Simulation summary

Task: estimate the HSE06-D3(BJ)//r2SCAN+rVV10 result for the reaction [C4H4N]* + HfCp(NMe2)3 → NMe2* + [C4H4N]Hf(C5H5)(NMe2)2 (HfCp(NMe2)3 = (cyclopentadienyl)tris(dimethylamido)hafnium) at a full inhibitor layer of pyrrole (bound by pyrrole + OH* → C4H4N* + H2O; 3.3 per nm²), less one molecule per cell, on amorphous HfO2 with 6.7 OH per nm² (1.19 nm² cell) (remark: not checked against measurements; from a constrained structure, not a true saddle; one patch of a glass that a learned potential made).
Answer: transition-state energy (relative to the separated reactants) -0.18 eV and activation barrier (from the adsorbed state) 1.42 eV

Task: estimate the r2SCAN result for an O atom (of a hydroxyl; neighbours Ga at 1.96 Å (which has 4 O), Zn at 2.16 Å (4 O), Ga at 2.17 Å (5 O); H at 0.984 Å; 0.98 Å from the defect) at interstitial H (charge -1; as a hydroxyl; nearest metals Zn at 2.3 Å, Ga at 2.3 Å, Ga at 2.5 Å, Ga at 2.6 Å and Zn at 2.9 Å) in amorphous InGaZnO4 (remark: not checked against measurements; a learned potential made the glass; it may ionize in a larger cell; metals trap two of the electrons, and in HSE06 such forms are almost never as stable as charge +1; without the cell's charged background, about 0.2 eV higher per unit of positive charge; with the core hole its sign may differ).
Answer: initial-state O 1s binding-energy shift (relative to its element's mean in the defect-free film) 0.69 eV and initial-state O 1s binding-energy shift (relative to the same atom without the defect) 0.78 eV

Q: What does r2SCAN+rVV10 give for Dy-doped zinc-blende GaN (33.3% of cations replaced) (no applied stress, one SQS realization with cell contents Ga₃₂Dy₁₆N₄₈) (remark: not checked against measurements)?
A: The energy relative to the wurtzite phase is 67.1 meV per formula unit.

Q: What does r2SCAN+rVV10//rev-vdW-DF2 give for the WO(OH) + H → WO + H₂O reaction with all species adsorbed on W(110) (remark: the same calculation in rev-vdW-DF2 missed its lab check; the saddle is only one stage's, and another may be higher; DFT didn't follow the whole path)?
A: The activation barrier from the separately adsorbed reactants is 2.66 eV.

Task: estimate the LDA result for Sc-doped wurtzite AlN with Sc on 8.33% of cation sites (ε = -1% (biaxial), (0001) film, Al₄₄Sc₄N₄₈ SQS supercell, collective wurtzite-to-wurtzite inversion via the layered-hexagonal geometry) (remark: not checked against measurements).
Answer: switching barrier 426.0 meV per formula unit and energy of the reversed state relative to the start, with the dopants left in place 0.0 meV per formula unit

Task: estimate the optB88-vdW//rev-vdW-DF2 result for *SiH₃CH₃ → *SiH₂CH₃ + *H on NiSi₂(111) (Si-terminated) (remark: not checked against measurements).
Answer: reaction energy (each species adsorbed separately) -0.73 eV

Q: What does PBEsol give for C on the Si site at the (110) twin boundary in MnP-type NiSi (one segregated atom for every 0.68 nm² of boundary) (remark: not checked against measurements; the fracture surfaces are metastable)?
A: The Rice-Wang change in the work of separation per solute atom (negative if embrittling) (solute at its most stable site on either fracture surface) is -1.22 eV.

Q: What does transition-state theory on r2SCAN+rVV10 give for the reaction Al-O + H2S → Al-SH + H-O of one molecule with one Al-O bond in glassy Al₂O₃ (one scissile bond of 1.88 Å chosen for a low-energy transition state and product, 5 O around the attacked Al, 3 Al around the leaving O at 94° and 131° to the scissile bond) (remark: not checked against measurements; a learned potential made the glass; other bonds change too; the attacked bond doesn't fully break; a higher saddle may lie on the way; no tunnelling or back reaction)?
A: The log10 of the prefactor in s⁻¹ (including the zero-point term, 25 °C) is 14.4, the log10 of the prefactor in s⁻¹ (including the zero-point term, 400 °C) is 13.6 and the log10 of the prefactor in s⁻¹ (including the zero-point term, 900 °C) is 13.3.

Task: estimate the HSE06 result for a Si dangling bond (backed by two Si and one O) near the interface of La-doped HfO2/SiO2 on Si(001) (0.4 Å into the Si from interface 4, the lower (001) face of Si against SiO2) (remark: one site in one model; this method failed its lab check).
Answer: vertical level above valence band of Si (charge +1 to 0) 0.71 eV, relaxation energy after the vertical transition (charge +1 to 0) 0.46 eV and mass-weighted displacement ΔQ between the charge states (+1/0) 3.4 amu^½ Å

Q: What does r2SCAN on HSE06 geometries give for a carbon-on-silicon substitution next to a silicon vacancy in zinc-blende SiGe (an ordered alloy, charge +1, spin 1/2, about Cs symmetry, nucleus: Si with 4 Ge at 2.40 to 2.41 Å, 6.12 Å from the atom with the most spin, mean of 2 alike) (remark: sensitive to the k-mesh; the isotropic part lacks core polarization)?
A: The isotropic ²⁹Si hyperfine coupling a is -10.2 MHz and the axial ²⁹Si hyperfine coupling b (A∥ = a + 2b) is -1.76 MHz.

Task: estimate the rev-vdW-DF2//r2SCAN+rVV10 result for the reaction MoOCl4 → MoOCl3* + Cl* (opening one of the surface's Si-O bonds) on amorphous SiO2 with 4.1 Si-CH3 per nm² (1.45 nm² cell) (remark: r2SCAN+rVV10 missed its lab check on barriers; a higher saddle may lie on the way; may include the release of crowding strain; one patch of a glass that a learned potential made; the slab may have a lower form).
Answer: activation barrier (from the adsorbed state) 1.30 eV and transition-state energy (relative to the separated reactants) 0.79 eV

Task: estimate the ωB97X-D3(BJ) result for the gas-phase protolysis ZnCl2 + HCOOH → Zn(HCOO)Cl + HCl.
Answer: reaction entropy at 298 K and 1 bar -9.2 J/(mol K) and zero-point contribution to the reaction enthalpy -12.1 kJ/mol

Task: estimate the r2SCAN on r2SCAN+rVV10 geometries result for one H2O molecule in Si₄₀O₇₀ model of amorphous SiOₓ with x = 1.75 (lowest-energy solute site in one amorphous cell, centred 2.5 Å from the nearest atom of the solute-free host, minimum solute–host separation r(H–O) = 1.88 Å) (remark: not checked against measurements; the glass is a bond-switching model).
Answer: solution energy (from the free gas, negative if bound) -0.41 eV

Q: What does r2SCAN give for an In atom (bonded to 5 O; 2.50 Å from the defect) at an O vacancy (charge +2; the missing O was bonded to 4 In; nearest metals In at 2.1 Å, In at 2.2 Å, In at 2.5 Å, In at 2.7 Å and Ga at 3.7 Å) in amorphous In-Ga oxide (In:Ga = 1:1) (remark: such values missed their lab check, which had only other elements; a learned potential made the glass; the sign means little, as η is near 1)?
A: The quadrupole coupling C_Q of ¹¹⁵In is 212 MHz and the field-gradient asymmetry η is 0.93.

Q: What does HSE06 give for an aluminum-on-silicon substitution in sinoite (Si₂ON₂) (remark: a lower state may be missing; a charge may not be stable; a further charge may be stable; not checked against measurements)?
A: The highest stable charge is 1 e.

Q: What does detailed balance with unit sticking on rev-vdW-DF2 give for cyclic C(CH₂)CHCHCHCH adsorbed on the Pt(111) surface (remark: this method missed its lab check on binding energies)?
A: The log10 of the desorption rate constant in s⁻¹ (200 °C) is -16.3, the log10 of the desorption rate constant in s⁻¹ (300 °C) is -10.2 and the log10 of the desorption rate constant in s⁻¹ (400 °C) is -5.9.

Q: What does r2SCAN give for an In atom (bonded to 5 O; 3.84 Å from the defect) at an O vacancy holding one H (charge +1; as H on metal; the missing O was bonded to 1 Ga and 3 Zn; nearest metals Ga at 1.7 Å, Zn at 2.1 Å, Zn at 2.4 Å, Zn at 2.8 Å and Zn at 3.3 Å) in amorphous phase of In-Ga-Zn-O with 1:3:6 cation stoichiometry (remark: not checked against measurements; a learned potential made the glass; without the cell's charged background, about 0.2 eV higher per unit of positive charge; with the core hole its sign may differ)?
A: The initial-state In 1s binding-energy shift (relative to its element's mean in the defect-free film) is 0.22 eV and the initial-state In 1s binding-energy shift (relative to the same atom without the defect) is 0.02 eV.

Q: What does detailed balance with unit sticking on rev-vdW-DF2 give for H₂* on Ru(101̄5) (remark: this method missed its lab check on binding energies)?
A: The log10 of the desorption rate constant in s⁻¹ (200 °C) is 7.9, the log10 of the desorption rate constant in s⁻¹ (300 °C) is 9.0 and the log10 of the desorption rate constant in s⁻¹ (400 °C) is 9.7.

Task: estimate the r2SCAN+rVV10 result for one Re atom on a free-standing trigonal-prismatic (1H) WSe₂ monolayer lacking one Se atom in the upper face and the Se atom directly beneath it (remark: this method missed its lab check; a second code binds it more weakly).
Answer: binding energy (at its deepest site, against the free atom, positive if bound) 4.57 eV and energy relative to the free atom (at the transition state for passing through) -3.24 eV

Task: estimate the HSE06 result for an O vacancy near the interface of amorphous SiO2 on amorphous InGaZnO4 (6.3 Å into the amorphous InGaZnO4 from interface 2, total charge +2, reaction: H in the O vacancy + H on a nearby anion → the vacancy + H2) (remark: one path at one site in one model; the end is hardly a minimum; not checked against measurements).
Answer: reverse barrier 0.03 eV

Task: estimate the r2SCAN+rVV10 result for Ce-alloyed SrTiO₃ perovskite with 1 Ce on the Ti sublattice per 8 formula units (stress-free, space group R3, pseudocubic axes a ≤ b ≤ c) (remark: not checked against measurements).
Answer: lattice constant a 3.963 Å, lattice constant b 3.963 Å, lattice constant c 3.963 Å, volume per formula unit 62.25 Å³, mean bond angle at the anions that join octahedra 163.2 degrees and largest deviation of a cell angle from 90° 0.1 degrees

Task: estimate the r2SCAN+rVV10 result for a free-standing (010) film of 6 cation layers cut from polar orthorhombic (Pca21) ZrO2 (polar axis c, 1×2 cell, bare) (remark: not checked against measurements).
Answer: mean cation Bader charge in cation layer 1 (counted from the face with the higher vacuum level) 2.60 e, mean cation Bader charge in cation layer 2 (counted from the face with the higher vacuum level) 2.67 e, mean cation Bader charge in cation layer 3 (counted from the face with the higher vacuum level) 2.68 e, mean cation Bader charge in cation layer 4 (counted from the face with the higher vacuum level) 2.68 e, mean cation Bader charge in cation layer 5 (counted from the face with the higher vacuum level) 2.67 e and mean cation Bader charge in cation layer 6 (counted from the face with the higher vacuum level) 2.58 e

Q: What does r2SCAN+rVV10 give for HfO₂ (polar orthorhombic, No. 29) doped with Lu and Nb on 6.25% and 6.25% of the cation sites respectively (no applied stress, one SQS realization with cell contents Hf₂₈Lu₂Nb₂O₆₄)?
A: The density is 10.254 g/cm³ and the effective polar phonon frequency is 307 cm-1.

Task: estimate the ωB97M-V//PBE0-D3(BJ) result for the gas-phase reaction Al(hfac)I2 → Al(hfac)I + I (hfac: hexafluoroacetylacetonate) (remark: not checked against measurements).
Answer: reaction enthalpy at 298 K 268.7 kJ/mol

Task: estimate the optB88-vdW//r2SCAN+rVV10 result for the reaction [CHO2]* + Hf(NMe2)4 → NMe2* + [CHO2]Hf(NMe2)3* (Hf(NMe2)4 = tetrakis(dimethylamido)hafnium) at a full inhibitor layer of HCOOH (bound by HCOOH → CHO2* + ½ H2; 6.7 per nm²) on clean Cu(111) (1.48 nm² supercell) (remark: not checked against measurements; other bonds change too).
Answer: reaction energy (from the separated reactants to the adsorbed products) -1.86 eV

Task: estimate the HSE06 ΔSCF result for an O atom (bonded to 3 Al at 1.77 to 1.93 Å; 3.1 Å from the defect's centre; 3.2 Å into the amorphous Al2O3 from the interface) at an O vacancy with added F (charge +1; 0.9 Å into the amorphous Al2O3 from the interface) in a stack of a-Al₂O₃ on (2̄01)-oriented β-Ga₂O₃ (remark: atoms' shifts narrowly missed their lab check; one small model of the interface; the glass has partly ordered).
Answer: core-level O 1s binding-energy shift (relative to the same atom without the defect) 0.67 eV

Task: estimate the PBEsol result for a pseudomorphic Al overlayer on Pt(110) (remark: the same calculation in r2SCAN+rVV10 missed its lab check on wetting).
Answer: energy per atom to add monolayer 3 from the unstrained bulk metal -0.27 eV

Task: estimate the r2SCAN ΔSCF on r2SCAN+rVV10 geometries result for a B atom (in BCl2; bonded to 2 Cl, and to O of the surface) of reacted BCl3 (split into BCl2HO (with OH from the slab, with no bond to the surface) and Cl (on Si)) on OH/H-terminated Si(100)-(2×1) (one of each per dimer, all OH on the same side of the dimer row) (surface concentration Γ = 0.85 nm⁻²) (remark: not checked against measurements; other products may be lower).
Answer: core-level B 1s binding-energy shift (relative to B bonded to 3 Cl in gaseous BCl3) -2.49 eV, initial-state part of the B 1s shift (relative to B bonded to 3 Cl in gaseous BCl3) -1.67 eV and final-state (screening) part of the B 1s shift (relative to B bonded to 3 Cl in gaseous BCl3) -0.82 eV

Task: estimate the B2GP-PLYP-D3(BJ)//ωB97X-D3(BJ) result for the gas-phase dissociative electron attachment e⁻ + TaF4(SMe) → TaF3(SMe) + F⁻ (remark: not checked against measurements).
Answer: thermochemical threshold energy at 0 K 2.64 eV

Task: estimate the ωB97X-D3(BJ) result for gaseous H2NO⁻ (singlet, anion of: aminoxyl radical).
Answer: harmonic wavenumber (mode 1 of 6 in ascending order) 910 cm-1, harmonic wavenumber (mode 2 of 6 in ascending order) 1143 cm-1, harmonic wavenumber (mode 3 of 6 in ascending order) 1232 cm-1, harmonic wavenumber (mode 4 of 6 in ascending order) 1597 cm-1, harmonic wavenumber (mode 5 of 6 in ascending order) 3214 cm-1 and harmonic wavenumber (mode 6 of 6 in ascending order) 3285 cm-1

Task: estimate the r2SCAN result for a Ga atom (bonded to 5 O; 2.93 Å from the defect) at an O vacancy holding two H (charge 0; as two H on metals; the missing O was bonded to 2 In, 1 Ga and 1 Zn; nearest metals In at 1.8 Å, Ga at 2.1 Å, Zn at 2.4 Å, In at 2.4 Å and In at 3.4 Å) in amorphous phase of In-Ga-Zn-O with 2:3:1 cation stoichiometry (remark: such values missed their lab check; a learned potential made the glass).
Answer: quadrupole coupling C_Q of ⁷¹Ga 12.3 MHz and field-gradient asymmetry η 0.62

Q: What does rev-vdW-DF2 with spin-orbit coupling give for a 5-layer stack of BN in Ab Bc Cb Ba Ab stacking (stacking order: bottom → top, anions: uppercase) (remark: not checked against measurements)?
A: The valence band maximum relative to the vacuum above (at K) is -5.757 eV, the share of the valence band maximum on layer 1 from the bottom is 100 %, the share of the valence band maximum on layer 2 from the bottom is 0.00 %, the share of the valence band maximum on layer 3 from the bottom is 0.00 %, the share of the valence band maximum on layer 4 from the bottom is 0.00 % and the share of the valence band maximum on layer 5 from the bottom is 0.00 %.